PbSi6CGe6 in Cm, +0.5% biaxial strain in the (001) plane by DFT-PBEsol → strain-induced change in total energy 0.527 meV per atom, half-trace of the in-plane stress tensor (compression negative) 0.866 GPa